Simulation summary

| formula | system | method | remark | activation energy from the adsorbed reactant [eV] |
|---|---|---|---|---|
| reaction Co(CH3C(O)CHC(CH2)O)(acac)* → Co(acac)* + CH3C(O)CHC(CH2)O* on Al/Co-terminated CoAl(110) | acac: acetylacetonate | r2SCAN+rVV10//rev-vdW-DF2 | the same calculation in rev-vdW-DF2 missed its lab check; the program warned about an electronic state; the energy of spin polarization is rev-vdW-DF2's; may be too high, as its change with spin is borrowed; the barrier may be far too high, as the path may not begin at the reactant's lowest pose; DFT didn't follow the whole path; the slab's lower magnetic state isn't used | 1.10 |